{"compound": "R-Nb2O5", "system": "-3% uniaxial deformation along [001]", "method": "DFT-r2SCAN", "lattice constant a [Å]": 13.00, "lattice constant b [Å]": 3.832, "lattice constant c [Å]": 3.863, "density [g/cm³]": 4.585, "mean distance to the nearest neighbour [Å]": 1.867, "shortest distance from Nb to its first shell of neighbours [Å]": 1.797, "observed": "unstrained Nb2O5 (phase not stated): density 4.55 g/cm³"}
{"compound": "Al2Tl2SSe3", "space_group": "P3m1", "system": "-1% biaxial strain in the (0001) plane", "method": "DFT-r2SCAN", "lattice constant a [Å]": 3.687, "lattice constant c [Å]": 15.46, "density [g/cm³]": 6.674, "mean distance to the nearest neighbour [Å]": 2.710, "shortest distance from Se to its first shell of neighbours [Å]": 2.551, "longest distance from Se to its first shell of neighbours [Å]": 2.561}
{"compound": "As1 Au1 Sr2", "space_group": "R-3m, #166", "method": "DFT-r2SCAN", "density [g/cm³]": 5.706, "mean distance to the nearest neighbour [Å]": 3.147, "lattice constant a [Å]": 4.631, "lattice constant c [Å]": 21.02, "shortest distance from Au to another atom [Å]": 3.308}
{"compound": "MgPt2Ga", "space_group": "I4/mmm", "method": "DFT-HSE06", "remark": "doubtful: it includes the strain energy of another functional's geometry", "formation energy [eV per atom]": -0.91}